DFT results

| Compound | Method | Interface energy E_int [J/m^2] |
|---|---|---|
| Zr2Cu on AlGaN2(0001) | DFT-r2SCAN | -0.68 |
| Ge (100) covered by NiZn | DFT-r2SCAN | 0.82 |
| Zr3Cu4Si2 on AlN(0001) | DFT-r2SCAN | 1.76 |
| In2AsP (001) covered by Hf3Rh5 | DFT-r2SCAN | 0.68 |
| CdTe (110) covered by Au | DFT-r2SCAN | 0.65 |
| InP (100) covered by CuAl | DFT-r2SCAN | 0.84 |
| Ga2AsP (001) covered by Ca | DFT-r2SCAN | -2.99 |
| CdTe (110) covered by Cd | DFT-r2SCAN | 0.54 |
| GaN (000-1) covered by NbIr | DFT-r2SCAN | 0.98 |